First-principles data

PBEsol predicts that the (010) surface of Au2Ag6Sb (Immm) (4.3 Å film) has an E_surf of 1.08 J m-2.
r2SCAN+SOC gives the (100) facet of calcium ruthenium copper silicide CaRuCuSi2 (I-4m2, #119) (8.0 Å thick) an E_surf of 1.54 J m-2.
r2SCAN+D3(BJ)-ATM gives the (010) facet of lanthanum indium germanide La2InGe (Amm2, #38) (4.6 Å thick) an E_surf of 1.15 J m-2.
MACE-MPA-0 (machine-learned potential) predicts that the (001) surface of Cd2SiO4 (Fddd) (5.9 Å film) has an E_surf of 0.72 J m-2.
r²SCAN gives the (001) facet of Pd-Ni-Sn compound PdNi2Sn4 (C2/m, #12) (5.1 Å thick) an E_surf of 0.97 J m-2.
LDA predicts that the (110) facet of barium yttrium silver selenide BaYAgSe3 (Cmcm, #63) (8.1 Å thick) (remark: doubtful: it includes the strain energy of another functional's geometry) has an E_surf of 0.76 J m-2.
rev-vdW-DF2 predicts that the (010) facet of cesium potassium carbide CsKC2 (Pnma, #62) (11.7 Å thick) (remark: doubtful: it includes the strain energy of another functional's geometry) has an E_surf of 0.38 J m-2.
r2SCAN+rVV10 gives the (110) facet of gold nickel antimonide AuNiSb (F-43m, #216) (8.5 Å thick) an E_surf of 1.17 J m-2.
r²SCAN predicts that the (010) facet of V-Rh compound VRh5 (Cmmm, #65) (5.6 Å thick) has an E_surf of 2.29 J m-2.
PET-OMAD-S (machine-learned potential) gives the (100) facet of Au-Cu-Sn compound Au2CuSn3 (C2/m, #12) (19.5 Å thick) an E_surf of 0.89 J m-2.
r2SCAN+SOC predicts that the (100) facet of Ba-Ir-In compound BaIr4In6 (I-42m, #121) (10.5 Å thick) (remark: doubtful: it includes the strain energy of another functional's geometry) has an E_surf of 1.35 J m-2.
r²SCAN predicts that the (11-20) surface of SrAlSiH (P3m1) (8.4 Å film) has an E_surf of 1.00 J m-2.
r2SCAN+D3(BJ) gives the (010) facet of Zn2SiF8 (C2/m, #12) (9.7 Å thick) an E_surf of 0.69 J m-2.
PBEsol gives the (001) surface of CsZnBr3 (C2/m) (5.8 Å film) an E_surf of 0.05 J m-2.
SevenNet-l3i5 (machine-learned potential) gives the (110) facet of Heusler GdAu2In (4.9 Å thick) an E_surf of 0.62 J m-2.
r2SCAN+D3(BJ)-ATM predicts that the (100) surface of Ag2GeSSe2 (Cmc21) (6.1 Å film) has an E_surf of 0.27 J m-2.
r²SCAN gives the (101) facet of Mg-Ti-Au compound MgTiAu4 (P4/mmm, #123) (12.7 Å thick) an E_surf of 1.51 J m-2.
MACE-MPA-0 (machine-learned potential) gives the (10-11) facet of Pd-Ag-Sn compound Pd2AgSn4 (R-3m, #166) (3.7 Å thick) an E_surf of 0.50 J m-2.
PET-MAD-S 1.6 (machine-learned potential) gives the (001) facet of calcium indium fluoride CaInF6 (Fm-3m, #225) (8.6 Å thick) an E_surf of 0.35 J m-2.
PBEsol predicts that the (010) surface of PbCd2ZnSe4 (Cm) (6.4 Å film) has an E_surf of 0.24 J m-2.
HSE06 predicts that the (110) facet of Ga3As2Sb (Cmc21, #36) (4.0 Å thick) has an E_surf of 0.43 J m-2.
HSE06 gives the (001) facet of AlSiP3 (Pnma, #62) (12.1 Å thick) an E_surf of 0.74 J m-2.
HSE06 predicts that the (010) facet of Ru-Ni compound RuNi5 (Pmmn, #59) (11.2 Å thick) (remark: doubtful: it includes the strain energy of another functional's geometry) has an E_surf of 1.78 J m-2.
MACE-MPA-0+D3(BJ) (machine-learned potential) predicts that the (001) facet of indium gallium aluminum oxide InGaAl2O6 (C2/c, #15) (10.4 Å thick) has an E_surf of 1.20 J m-2.
r²SCAN gives the (100) surface of MgAg2TiSe4 (I-4) (11.8 Å film) an E_surf of 0.39 J m-2.
PET-OMat-S (machine-learned potential) gives the (100) surface of Nb2Ir2In (P4/mbm) (7.7 Å film) an E_surf of 2.01 J m-2.
r²SCAN predicts that the (11-20) facet of hafnium titanium niobium nitride Hf2TiNbN4 (R3m, #160) (4.7 Å thick) has an E_surf of 2.77 J m-2.
PBEsol predicts that the (001) facet of platinum germanide Pt8Ge (I4/mmm, #139) (7.9 Å thick) has an E_surf of 1.97 J m-2.
r2SCAN+D3(BJ) predicts that the (010) facet of La5NS4 (R-3m, #166) (7.9 Å thick) has an E_surf of 1.26 J m-2.
PBEsol gives the (10-10) facet of strontium calcium oxide Sr2CaO3 (P-3m1, #164) (9.2 Å thick) an E_surf of 1.60 J m-2.
mBEEF predicts that the (001) facet of Sr3SeTe2 (Immm, #71) (20.6 Å thick) (remark: doubtful: it includes the strain energy of another functional's geometry) has an E_surf of 0.57 J m-2.
HSE06 gives the (11-20) facet of Na2CdSTe (P3m1, #156) (11.4 Å thick) an E_surf of 0.34 J m-2.